Computed values

r2SCAN+rVV10 gives a CuInP2S6-type monolayer of CuAlP2S6 (uniform polarization reversal at fixed lattice, at the transition state) (remark: not checked against measurements) a length of the shortest Cu–S bond at the 6-coordinated Cu site of 2.42 Å, a largest Cu-S separation within the 6-atom coordination shell of Cu of 2.77 Å, a length of the shortest Al–S bond at the 6-coordinated Al site of 2.45 Å and a largest Al-S separation within the 6-atom coordination shell of Al of 2.47 Å.